First-principles data

## MnTaO5 (space group No. 62)
r2SCAN+U results
largest sphere-integrated spin magnetic moment: 1.44 μ_B
min E(other magnetic orders) − min E(altermagnetic orders): -9.5 meV per magnetic atom

## Ba2La2MnW2O12 (space group No. 166)
r2SCAN+U results
largest sphere-integrated spin magnetic moment: 4.10 μ_B

## MnZn6 (space group No. 225)
DFT (r2SCAN) results
largest sphere-integrated spin magnetic moment: 3.15 μ_B

## Y2RuO6 (space group No. 14)
DFT (r2SCAN) results
largest sphere-integrated spin magnetic moment: 1.01 μ_B
min E(other magnetic orders) − min E(altermagnetic orders): -7.4 meV per magnetic atom